Computed values

SnMe4 adsorbed on α-cristobalite SiO2(101) with 4.9 single silanols per nm², intact molecule, surface coverage 0.61 nm^-2 | RPBE-D3//r²SCAN+rVV10 (remark: the same calculation in r2SCAN+rVV10 missed its lab check) | adsorption energy (negative if bound): -0.47 eV